Computed values

formula & case & method & remark & dopant or impurity segregation energy, bulk W substitutional site as zero (negative if trapped) [eV] \\
\hline
chlorine solute at the Σ3[1$\bar{1}$0](112) symmetrical tilt grain boundary in body-centered cubic tungsten & W substitutional site, 0.9 Å off the boundary plane, 1 solute/0.74 nm² & r2SCAN meta-GGA & this method missed its lab check & -0.87 \\